Simulation summary

NiRh<sub>3</sub>Co<sub>4</sub> in No. 99 (uniaxial [110] strain of -1.5%) was studied in MACE-MPA-0 (machine-learned potential), where its energy relative to the unstrained structure equals 1.697 meV/atom and its uniaxial stress σ (positive in tension) equals -2.946 GPa.

ScRh<sub>4</sub>In<sub>3</sub> in No. 166 (under +2.25% shear between [1-100] and [0001]) was studied in HSEsol, where its energy relative to the unstrained structure equals 1.885 meV/atom and its shearing stress (τ) equals 1.714 GPa.

Sc<sub>4</sub>Pt<sub>3</sub>Zn in No. 123 (under biaxial strain of -0.8% in the (001) plane) was studied in PBEsol (remark: doubtful), where its energy relative to the unstrained structure equals 1.395 meV/atom.

Within MACE-MPA-0+D3(BJ) (machine-learned potential), R-Nb2O5 in C2/m (+2% biaxial strain in the (010) plane, other dimensions held) is found to have an energy relative to the unstrained structure of 10.43 meV/atom and a direction-averaged in-plane stress σ<sub>ip</sub> (positive for tension) of 5.380 GPa.

Rh<sub>5</sub>Sn<sub>3</sub> in No. 65 (under biaxial strain of -3.6% in the (001) plane) was studied in r2SCAN (remark: doubtful), where its energy relative to the unstrained structure equals 41.62 meV/atom.

TiNb<sub>2</sub>Mn<sub>3</sub> in No. 123 (uniaxial [001] strain of +1.2%) was studied in PET-OMat-S (machine-learned potential), where its energy relative to the unstrained structure equals 1.840 meV/atom and its uniaxial stress σ (positive in tension) equals 3.515 GPa.

Within EAM (force field), δ-Al<sub>3</sub>Ni<sub>2</sub> in No. 164 (under +3% shear between [1-100] and [11-20]) is found to have an energy relative to the unstrained structure of 1.731 meV/atom and a shearing stress (τ) of 1.368 GPa.

Within rigid-ion Morse (force field), BaSr<sub>2</sub>Ti<sub>3</sub>O<sub>9</sub> in No. 123 (biaxially strained by +1% in the (100) plane, cell otherwise fixed) is found to have an energy relative to the unstrained structure of 2.741 meV/atom and a direction-averaged in-plane stress σ<sub>ip</sub> (positive for tension) of 3.471 GPa.

Ti<sub>2</sub>CoNiSi<sub>2</sub> in No. 160 (under biaxial strain of +2% in the (0001) plane) was studied in r2SCAN+rVV10, where its energy relative to the unstrained structure equals 7.660 meV/atom and its direction-averaged in-plane stress σ<sub>ip</sub> (positive for tension) equals 4.196 GPa.

Within MACE-MPA-0 (machine-learned potential), Mn<sub>3</sub>Ir in No. 139 (biaxially strained by +2.4% in the (001) plane, cell otherwise fixed) is found to have an energy relative to the unstrained structure of 10.88 meV/atom and a direction-averaged in-plane stress σ<sub>ip</sub> (positive for tension) of 5.302 GPa.

Within r2SCAN, Ba<sub>2</sub>LaTaO<sub>6</sub> in No. 148 (uniaxial [1-100] strain of +1.5%) is found to have an energy relative to the unstrained structure of 0.335 meV/atom and a uniaxial stress σ (positive in tension) of 1.672 GPa.

NiAs-type AlAs in P63/mmc (-1% uniaxial strain along [0001]) was studied in MACE-MPA-0 (machine-learned potential), where its energy relative to the unstrained structure equals 0.637 meV/atom and its uniaxial stress σ (positive in tension) equals -1.091 GPa.

Within PET-OMat-S (machine-learned potential), Co2CuAl3 in P4/mmm (+1.5% biaxial strain in the (100) plane) is found to have an energy relative to the unstrained structure of 3.751 meV/atom and a direction-averaged in-plane stress σ<sub>ip</sub> (positive for tension) of 3.314 GPa.

SnBiSe3 in R-3 (+1.6% biaxial strain in the (0001) plane, other dimensions held) was studied in r2SCAN+D3(BJ), where its energy relative to the unstrained structure equals 4.261 meV/atom and its direction-averaged in-plane stress σ<sub>ip</sub> (positive for tension) equals 1.467 GPa.

Pt<sub>3</sub>Cu<sub>4</sub> in No. 160 (under biaxial strain of +1.5% in the (10-10) plane) was studied in PET-OMAD-S (machine-learned potential), where its energy relative to the unstrained structure equals 5.858 meV/atom and its direction-averaged in-plane stress σ<sub>ip</sub> (positive for tension) equals 4.632 GPa.

Within WC, NbP<sub>2</sub> (niobium diphosphide) in No. 12 (under biaxial strain of +1% in the (001) plane) is found to have an energy relative to the unstrained structure of 3.133 meV/atom and a direction-averaged in-plane stress σ<sub>ip</sub> (positive for tension) of 3.090 GPa.